DFT results

formula; symmetry; method; remark; calculated E_g [eV]
CsRbNaF3; P2_1/m; HSE06; -; 7.6
Mg2Ir5GeB2; P4/mbm; r²SCAN; -; 0.0
RbK2Cu3Sb2; R-3m; HSE06; -; 1.8
chlorothionite K2Cu(SO4)Cl2; -; HSE06; -; 3.4
Ta4MoSe10; Cm; HSE06; -; 0.0
CaZn2(OH)6·2H2O; P21/c; HSE06; -; 5.5
RbCdAsO4; R-3; HSE06; -; 4.1
C10H6O4; Fdd2; r2SCAN+rVV10; -; 2.2
PrRh4B4; P4_2/nmc; r²SCAN; 4f levels left out; 0.0
Fr2CrH4F10; P2_1/c; r2SCAN+U; -; 1.3
La3CuGa10; Pmmm; r²SCAN; -; 0.0
Ra2AlCmO5; P2_1/m; HSE06; -; 3.9